{"formula": "Ga2AlAs3", "sg": "C2221", "xc": "DFT (PBEsol)", "remark": "without LO-TO splitting", "top zone-centre optical mode [cm-1]": 360}
{"formula": "BaMg4Pb2Si", "sg": "P4/mmm", "xc": "PET-MAD-S 1.6 (machine-learned potential)", "remark": "without LO-TO splitting", "top zone-centre optical mode [cm-1]": 280}
{"formula": "Ga3AlP2As2", "sg": "R3m", "case": "+1% biaxial strain in the (11-20) plane", "xc": "DFT (r2SCAN)", "remark": "without LO-TO splitting", "top zone-centre optical mode [cm-1]": 430}
{"formula": "Tl2ICl", "sg": "Amm2", "xc": "rVV10", "remark": "without LO-TO splitting", "top zone-centre optical mode [cm-1]": 108}
{"formula": "KSrHgSb (potassium strontium mercury antimonide)", "sg": "F4̄3m, #216", "xc": "DFT (PBEsol)", "remark": "without LO-TO splitting", "top zone-centre optical mode [cm-1]": 139}
{"formula": "Zn5S4Te", "sg": "R3m", "case": "at 4.5 GPa", "xc": "SevenNet-0+D3(BJ) (machine-learned potential)", "remark": "without LO-TO splitting", "top zone-centre optical mode [cm-1]": 323}
{"formula": "Cs3InP2", "sg": "Ibam", "xc": "MACE-MPA-0 (machine-learned potential)", "remark": "without LO-TO splitting", "top zone-centre optical mode [cm-1]": 246}
{"formula": "As1 Ca2 Na1 O1", "sg": "P4/mmm, #123", "xc": "SOGGA", "remark": "without LO-TO splitting", "top zone-centre optical mode [cm-1]": 456}
{"formula": "intermetallic CaZr₂Ir₂", "sg": "I4/mmm, #139", "xc": "DFT (PBEsol)", "remark": "without LO-TO splitting", "top zone-centre optical mode [cm-1]": 238}
{"formula": "As2 La3 P1", "sg": "P3̄m1, #164", "xc": "MACE-MPA-0 (machine-learned potential)", "remark": "without LO-TO splitting", "top zone-centre optical mode [cm-1]": 232}
{"formula": "intermetallic Co₂Al₃", "sg": "P3̄m1, #164", "xc": "HISS", "remark": "without LO-TO splitting", "top zone-centre optical mode [cm-1]": 390}
{"formula": "B1 Ga2 In2 N5", "sg": "I4̄m2, #119", "xc": "DFT (PBEsol)", "remark": "without LO-TO splitting", "top zone-centre optical mode [cm-1]": 851}